scheelite-type silver pertechnetate (I41/a, No. 88) by PBEsol => theoretical bandgap energy 1.80 eV
ordered Mg0.5Zn0.5O (110) (P4/mmm, No. 123), thickness t = 12.7 Å by HSE06 => theoretical bandgap energy 2.94 eV; vs measured: Mg0.5Zn0.5O (alloy): band gap = 4.5 eV (film, metastable solid solution)
HfZr2VSe8 (C2/m), sheet, 2 layers by PBE+D3(BJ) => theoretical bandgap energy 0.00 eV
ordered Ge0.5Si0.5O2 (C2221, No. 20) by HSE06@PBE => theoretical bandgap energy 6.12 eV
HAlO2, two-dimensional (2D) nanosheet by PBE => theoretical bandgap energy 4.16 eV
chalcopyrite AgAlSe2 (I-42d), (110) surface, 8.4 Å film by LDA => theoretical bandgap energy 1.73 eV; vs measured: bulk AgAlSe2 (chalcopyrite, I-42d): band gap = 2.55 eV
Ag4SO (P-43m, No. 215) by HSE06 => theoretical bandgap energy 1.86 eV
TaAsP (C2/m, No. 12) by HSEsol => theoretical bandgap energy 0.00 eV